First-principles data

MACE-MPA-0 (machine-learned potential) predicts that GaRhRuMn in R3m (at 6 GPa) has a cell volume per atom of 13.5 Å³/atom. hybrid DFT (HSE06) gives Mg2Ge2SbPAs2 in P1 (on the lattice of Mg2Sn2SbPAs2) a theoretical VBM–CBM gap of 0.78 eV. PET-OMat-S (machine-learned potential) predicts that Cr3Sr2O5 in Cmmm (remark: without LO-TO splitting) has a maximum zone-center phonon frequency (no LO-TO splitting) of 630 cm^-1. DFT (PBEsol) predicts that L10 NiFe in P4/mmm (+0.75% uniaxial strain along [110]) (remark: without LO-TO splitting) has a maximum zone-center phonon frequency (no LO-TO splitting) of 301 cm^-1. PBEsol+D3 gives Al6Se5S in P3m1 an electron effective mass m* of 0.52 mₑ. DFT (r2SCAN) predicts that ScCsTe2 in P63/mmc (on the lattice of RbScTe2) has a harmonic mean of the directional hole effective masses of 0.387 mₑ, a VRH shear modulus G of 21.13 GPa, an E_VRH of 54.05 GPa, a second-order elastic constant C11 of 59.83 GPa and a second-order elastic constant C12 of 26.75 GPa. DFT (r2SCAN) predicts that W5SiN6 in P3m1 has a N(E) within ~0.4 eV of E_F of 0.481 states/eV per atom, a VRH shear modulus G of 80.30 GPa, an E_VRH of 221.8 GPa, a second-order elastic constant C11 of 393.4 GPa, a second-order elastic constant C12 of 268.9 GPa and a second-order elastic constant C13 of 223.5 GPa. DFT (r2SCAN) predicts that RuFeN4 in P21212 has a N(E) within ~0.4 eV of E_F of 0.575 states/eV per atom. DFT (PBEsol) predicts that Cs2LiVI6 in P-3m1 (+3% uniaxial strain along [0001]) has a total magnetic moment per atom of 0.20 μB/atom. DFT (PBEsol) gives Sn3Zn3Se4Te2 in P3m1 a cell volume per atom of 30.6 Å³/atom. DFT (PBEsol) gives TiCo7 in Fm-3m (-1.5% biaxial strain in the (001) plane) an energy difference ΔE with respect to the unstrained lattice of 4.431 meV/atom and a mean biaxial stress (tension positive) of -4.271 GPa. DFT (r2SCAN) predicts that BaHSeI in P63mc has a crystal density of 3.985 g cm⁻³, a mean nearest-neighbour distance of 2.401 angstrom, an a-axis length of 5.449 angstrom, a c-axis lattice parameter of 11.15 angstrom and an average distance from the Se site to its first coordination shell of 1.463 angstrom. WC predicts that Ce3CaSe4 in Cmmm has a N(E) within ~0.2 eV of E_F of 2.821 states/eV per atom, a spin polarization around the Fermi energy of 71.55 % and a largest local magnetic moment (spin contribution) of 0.907 μB. GLLB-SC gives a sheet of MgCl2 (+0.5% biaxial strain in its plane) an electron effective mass m* of 0.42 mₑ. hybrid DFT (HSE06) predicts that Pb2V in P6222 (remark: not the ground state) has a theoretical VBM–CBM gap of 0.00 eV. DFT (r2SCAN) gives Rb2N2F in C2/m a N(E) within ~0.2 eV of E_F of 0.483 states/eV per atom.